formula	case	theory	remark	E<sub>t</sub> − E<sub>v</sub> (+2/+1), a-ZrO<sub>2</sub> [eV]
oxygen interstitial near the heterointerface of an amorphous ZrO<sub>2</sub> film on amorphous Al<sub>2</sub>O<sub>3</sub>	5.3 Å into the amorphous ZrO2 from interface 1, bonded to 3 Zr at charge +2, bonded to 3 Zr at charge -2	HISS	one site in one model; a metastable level in HSE06; the defect moves or rebonds away from this site; not converged with the cell's size; its depth differs with its charge; the same calculation in HSE06 missed its lab check	1.29